DFT results

HfZr3S8 in P4/mmm
functional: DFT-PBEsol
mass density: 4.992 g/cc
avg. NN distance r_NN: 2.671 Å
lattice parameter a: 4.369 Å
unit-cell edge length c: 12.35 Å
average nearest-neighbor distance at the 4-coordinate S site: 2.675 Å

orthorhombic PdNi7 in Pmmm, No. 47, +0.75% biaxial strain parallel to (001)
functional: MEAM (force field)
cell volume per atom: 11.6 Å3/atom

Ga2SiTe in P3m1, -1% biaxial strain in the (0001) plane
functional: DFT (LDA)
wavenumber of the lowest-lying optical phonon at the Brillouin zone centre (negative if imaginary): 42.90 1/cm

TaNbCN in P63mc
functional: vdW-DF-C09
cell volume per atom: 11.0 Å3/atom

trigonal Ba3ZrPb2O9 in P-3m1, No. 164, at the lattice parameters of Ba3ZrSn2O9
functional: DFT-PBEsol
CBM effective mass: 0.26 m_0

trigonal ordered TiSnS3.5Se0.5 in P3m1, No. 156, uniaxial strain ε = -1.2% along [1-100]
functional: PBE+D3(BJ)
strain averaged over the two transverse directions: 0.267 %

rhombohedral ordered In0.8Al0.2Sb0.4As0.6 in R3m, No. 160
functional: DFT-PBE
mass density: 5.105 g/cc
avg. NN distance r_NN: 2.659 Å
lattice parameter a: 4.446 Å
unit-cell edge length c: 54.41 Å
average nearest-neighbor distance at the 4-coordinate Sb site: 2.783 Å

orthorhombic FeCoPtNi in Pmmm, No. 47, +0.8% biaxial strain parallel to (010)
functional: EAM (force field)
elastic strain energy: 0.507 meV per atom
average of the two in-plane principal stresses (tension taken as positive): 0.840 GPa

In2TeSe, sheet, -1% biaxial strain in its plane
functional: HSE06@PBE
remark: doubtful
valence band maximum below the vacuum level: 5.72 eV

monoclinic Mn5Pt2Pd3 in P2/m, No. 10, +1.2% biaxial strain parallel to (010)
functional: DFT-PBE
lattice parameter a: 6.955 Å
b: 2.944 Å
unit-cell edge length c: 7.545 Å
mass density: 10.64 g/cc
avg. NN distance r_NN: 2.717 Å
distance from platinum to the closest atom in its first coordination shell: 2.710 Å

trigonal As2AlNP2 in P3m1, No. 156
functional: DFT-PBEsol
cell volume per atom: 19.5 Å3/atom

cubic HfCoSi in F-43m, No. 216
functional: DFT-PBEsol
cell volume per atom: 15.6 Å3/atom

monoclinic LuInTa2O8 in P2, No. 3, +3% biaxial strain parallel to (001)
functional: DFT-r2SCAN
remark: doubtful
orientationally averaged effective hole mass (harmonic average): 1.731 m_0
elastic strain energy: 18.85 meV per atom

hexagonal TaWS4 in P-6m2, No. 187, at the lattice parameters of TaWSe4
functional: rev-vdW-DF2
electronic DOS in a window of about ±0.2 eV centered on the Fermi energy: 0.423 states/eV per atom

trigonal SnZr2WTe8 in P3m1, No. 156
functional: rev-vdW-DF2
cell volume per atom: 29.1 Å3/atom

rhombohedral SbAs (antimony arsenide) in R3m, No. 160, [11-20]–[0001] shear strain: +1.5%
functional: DFT-r2SCAN
wavenumber of the lowest-lying optical phonon at the Brillouin zone centre (negative if imaginary): 139.6 1/cm

orthorhombic ordered GaP0.5As0.5 in Pmn21, No. 31
functional: DFT-PBEsol
longitudinal sound velocity v_l (polycrystalline): 5.436 km/s
polycrystalline transverse sound velocity: 3.173 km/s
Debye temperature from elastic constants: 377.9 K

Ba2FeNbO6 in P4/mmm, +2% uniaxial strain along [100]
functional: DFT-PBEsol
remark: not the ground state
cell volume per atom: 13.1 Å3/atom

tetragonal Sr2FeVO6 in P4/mmm, No. 123, at 8 GPa
functional: DFT-PBEsol
lattice parameter a: 3.765 Å
unit-cell edge length c: 7.473 Å
mass density: 5.925 g/cc
avg. NN distance r_NN: 2.012 Å
distance from oxygen to the closest atom in its first coordination shell: 1.833 Å
maximum distance from O to its first-shell neighbors: 1.904 Å

zinc-blende gallium monophosphide, under biaxial strain of +2.4% in the (001) plane, other dimensions fixed
functional: GW (G0W0@PBE)
calculated bandgap energy: 1.81 eV
experiment: unstrained GaP (zinc-blende, F-43m): band gap 2.3 eV (indirect)

hexagonal CoTaSe2Te2 in P-6m2, No. 187
functional: rVV10
mass density: 7.680 g/cc
avg. NN distance r_NN: 2.614 Å
lattice parameter a: 3.573 Å
unit-cell edge length c: 12.77 Å
average nearest-neighbor distance at the 6-coordinate Co site: 2.578 Å

rhombohedral ordered In0.5Ga0.5AlO3 in R3, No. 146, R3 ordering, 62% unlike pairs
functional: DFT (LDA)
remark: doubtful: it includes the strain energy of another functional's geometry
ΔE relative to the R3 ordered structure (25% unlike pairs): 7.340 meV per atom

tetragonal Ba2Fe2OS2F2 in I4/mmm, No. 139
functional: DFT-PBEsol
net magnetic moment μ: 0.87 μB per atom

monoclinic InAlO3 in C2/m, No. 12, at the lattice parameters of GaAlO3
functional: DFT-PBEsol
calculated E_g^dir: 3.419 eV